DFT results

Formula & Symmetry & Functional & Remark & ΔE$_{mix}$ vs. I$\bar{4}$m2 LiIn$_{2}$BiSe$_{2}$ and I$\bar{4}$m2 LiIn$_{2}$BiS$_{2}$ [meV per atom] \\
\hline
LiIn$_{2}$BiSeS & Imm2, orthorhombic & DFT (LDA) & doubtful: it includes the strain energy of another functional's geometry & 1.805 \\